Calculated properties

BaRuO5 (R32) was studied in r2SCAN+rVV10, where its total magnetic moment per atom equals 0.00 μB per atom.
Within DFT-r2SCAN, Cs2NaCaF5 (Imma) is found to have a total magnetic moment per atom of 0.00 μB per atom.
Within DFT-r2SCAN, PrAlSi (I4₁md) (remark: 4f moments left out) is found to have a total magnetic moment per atom of 0.00 μB per atom.
Within DFT-r2SCAN, LaNiSi₂ (Cmcm) is found to have a total magnetic moment per atom of 0.00 μB per atom.
La₃CO₂ (P3̄m1) was studied in r2SCAN+rVV10, where its total magnetic moment per atom equals 0.00 μB per atom.
Within DFT-r2SCAN, BaCaSn (Pnma) is found to have a total magnetic moment per atom of 0.00 μB per atom.
Within r2SCAN+rVV10, caesium hexachloroplumbate(IV) (Fm3̄m) is found to have a total magnetic moment per atom of 0.00 μB per atom.
InGaTeO6 (P312) was studied in DFT-r2SCAN, where its total magnetic moment per atom equals 0.00 μB per atom.
CsAlTe₂ (C2/c) was studied in r2SCAN+rVV10, where its total magnetic moment per atom equals 0.00 μB per atom.
Within r2SCAN+rVV10, GdOI (R3̄m) is found to have a total magnetic moment per atom of 0.00 μB per atom.
HoHfN₂ (P4/mmm) was studied in DFT-r2SCAN (remark: 4f moments left out), where its total magnetic moment per atom equals 0.00 μB per atom.
ordered Nd₂Hf₀.₅Ti₁.₅O₇ (R3̄m) was studied in DFT-r2SCAN (remark: 4f moments left out), where its total magnetic moment per atom equals 0.00 μB per atom.